Calculated properties

In10AlGaP12 (Cm) by HSE06 -> calculated density 4.523 g/cc, ⟨dNN⟩ 2.489 Å, length of lattice vector a 14.28 Å, unit-cell edge length b 8.234 Å, lattice parameter c 12.36 Å, β angle of the conventional unit cell 125.2 degrees
B4PAs2Sb (R3m), (11-20) surface, 6.8 Å film by PET-MAD-S 1.6 (machine-learned potential) -> γ_surf 1.4 J m⁻²
Cs4Cu3NiAs4 (P1) by HSE06 (remark: doubtful: it includes the strain energy of another functional's geometry) -> formation energy per atom -0.3 eV per atom
PdNi2 (Immm), (100) surface, 6.5 Å film by MACE-MPA-0 (machine-learned potential) -> γ_surf 2.0 J m⁻²